Q: What does rev-vdW-DF2 on r²SCAN+rVV10 geometries give for one selenium atom on free-standing monolayer hexagonal BN with a 21.8° tilt boundary made of pentagons and heptagons, with B–B bonds (the defect, once relaxed, is different on its two sides, one of which is termed upper) (remark: barely checked against measurements)?
A: The adsorption energy E_ads at the most favourable site (referenced to the free atom, positive means bound) is 2.58 eV and the energy relative to an adatom on the pristine sheet, at its deepest site is -1.91 eV.

Q: What does PBEsol on rescaled r²SCAN geometries give for the pair of an off-centre F in a vacant Ru site and a substitutional S on the Ru site in Ru in P6₃/mmc, no. 194 (96 atoms in the defect-free supercell) (remark: the same calculation in r2SCAN missed its lab check on indium's pairs in Cu and Ag; may include binding to the vacancy beside F; the two sharing one site, which wasn't tried, may be lower; the interaction reaches far, so further shells and periodic images may matter)?
A: The binding energy of the lowest-energy configuration found (positive = attractive) is 1.353 eV.

Q: What does r²SCAN+rVV10 give for one N atom on free-standing graphene with a trivacancy (remark: barely checked against measurements)?
A: The adsorption energy E_ads at the most favourable site (referenced to the free atom, positive means bound) is 8.30 eV, the adsorption energy vs ½ N₂ at the lowest-energy site is -3.52 eV and the energy relative to an adatom on the pristine sheet, at its deepest site is -7.84 eV.

Task: estimate the PBEsol on rescaled r²SCAN geometries result for a pair of substitutional arsenic atoms on the Si sublattice of NiSi in Pnma, no. 62 (MnP-type structure, 96-site supercell, pair separation 3.77 Å, lattice-site separation 3.80 Å, 2 shared host neighbors) (remark: not checked against measurements).
Answer: pair binding energy (positive when binding is favorable) 0.000 eV

Q: What does HSE06-D3(BJ) on r²SCAN+rVV10 geometries give for one S atom on free-standing graphene with a divacancy whose 4 rim atoms are replaced by N (remark: barely checked against measurements)?
A: The adsorption energy E_ads at the most favourable site (referenced to the free atom, positive means bound) is 1.79 eV and the energy relative to an adatom on the pristine sheet, at its deepest site is -1.26 eV.

Q: What does HSE06+rVV10 on r²SCAN+rVV10 geometries give for one Sr atom on free-standing monolayer 1T-HfS2 with one S vacancy in the upper face (remark: the same calculation in r2SCAN+rVV10 missed its lab check)?
A: The E_ads at the most favorable site, referenced to the isolated atom, positive for binding is 3.41 eV and the energy at the most stable site relative to an adatom on the pristine sheet is -0.09 eV.

Task: estimate the RPBE-D3(0) on r²SCAN+rVV10 geometries result for one O atom on free-standing monolayer 1H-WSe2 with one Se vacancy in the upper face (remark: barely checked against measurements; a lower site may be missing).
Answer: adsorption energy E_ads at the most favourable site (referenced to the free atom, positive means bound) 7.00 eV, adsorption energy vs ½ O₂ at the lowest-energy site -4.12 eV and energy relative to an adatom on the pristine sheet, at its deepest site -4.52 eV

Task: estimate the RPBE on r²SCAN+rVV10 geometries result for Sr single atom + V_Se(top) + V_Se(bottom), nearest pair, in free-standing 1T-PtSe₂ monolayer (remark: the same calculation in r2SCAN+rVV10 missed its lab check).
Answer: E_ads at the most favorable site, referenced to the isolated atom, positive for binding 3.81 eV, ETS − E_free atom for penetration through the sheet -2.14 eV, energy at the most stable site relative to an adatom on the pristine sheet -2.10 eV and energy at the top of the pass-through path measured from the adatom state on the pristine monolayer -0.43 eV